When VW in Pm-3m is calculated with r2SCAN, the B_0 is 259 GPa.
When AgNb4 in I4/m, #87 is calculated with r2SCAN+SOC, the ΔH_f is 0.18 eV/atom.